Calculated properties

Crystal; Space group; Method; Result
La3In2Al; P-3m1, trigonal; r²SCAN; "imaginary part of the interband dielectric function at 3 eV 9.9; imaginary part of the interband dielectric function at 5 eV 5.3"
CuAg4; P4/nmm, tetragonal; r²SCAN; (ρλ)_max (worst transport axis) 9.37 ×10⁻¹⁶ Ω m²